crystal  case  theory  remark  result
single Si vacancy at the Si-terminated (021) surface of C49 HfSi2  top atoms shifted to the lowest form found in the cut's own cell  DFT (PBEsol)  the same calculation in r2SCAN missed its lab check on pure metals' adatoms; a lower path may exist  migration energy Em for motion across [100] 2.02 eV; ΔEf + ΔEm for diffusive transport perpendicular to [100], stoichiometric crystal at 300 °C 2.84 eV
hydrolytic cleavage of the silicon–carbon bond in SiF3-CH(SiH3)2 (a molecular model for SiC or SiCO) by H3O⁺ in aqueous acid  3 further explicit waters, etchant at 1 mol/L, associative path  ωB97M-V/C-PCM//B3LYP-D4  this method missed its lab check; probably too high, as the hydronium must stay beside the bond  ΔGRC relative to isolated reactants (T = 25 °C) 46.1 kJ mol⁻¹; ΔG‡(TS1) relative to separated reactants (Si–O formation + 2 H transfers, 25 °C) 110.4 kJ mol⁻¹; free energy of the adduct intermediate relative to the isolated reactants at 25 °C 101.9 kJ mol⁻¹; Gibbs energy of the second transition state relative to the separated reactants (Si-O forms, Si-C breaks and H transfer, 25 °C) 197.4 kJ/mol; ΔG of the product complex vs. separated reactants (25 °C) -4.9 kJ mol⁻¹